First-principles data

## K2CdThS4 in P2/m
PET-MAD-S 1.6+D3(BJ) (machine-learned potential) results
Hill shear modulus: 24.49 GPa
Young's modulus E in the Hill approximation: 62.30 GPa
largest normal-mode wavenumber at the simulation cell's Brillouin-zone center: 315.9 cm⁻¹
Poisson's ratio (Voigt–Reuss–Hill average): 0.272
polycrystalline longitudinal sound velocity: 4.215 km/s
vt (polycrystal): 2.360 km/s

## ScInW2O8 in No. 164, at 8 GPa
hybrid DFT (HSE06) results
theoretical band gap: 3.06 eV

## Y2CN2O2 in No. 164
DFT (LDA) results
enthalpy of formation: -2.49 eV/atom

## ordered GeS0.8Se0.2 in No. 12
PET-OMat-S (machine-learned potential) results
Hill shear modulus: 33.72 GPa
Young's modulus E in the Hill approximation: 84.42 GPa
Poisson's ratio (Voigt–Reuss–Hill average): 0.252
polycrystalline longitudinal sound velocity: 4.710 km/s
vt (polycrystal): 2.713 km/s
Debye temperature from elastic constants: 326.8 K